DFT results

Crystal	Case	Functional	Remark	Areal density of Zr(film)–W(electrode) contacts [per nm²]	Smallest interatomic separation between film-side Zr and electrode-side W [angstrom]	Mean interfacial bond length between film Zr and electrode W [angstrom]
short-circuited W(110)/ZrO2(001)/W(110) capacitor with a polar Pca2_1 film	8 cation planes thick, bcc W strained to fit the film, abrupt single-domain model, polarization counted from cubic fluorite, with 1 O removed for each outermost cation at its top interface, polarized away from the top interface, at the interface that the polarization points away from	r²SCAN+rVV10	not checked against measurements	28.8	2.76	3.33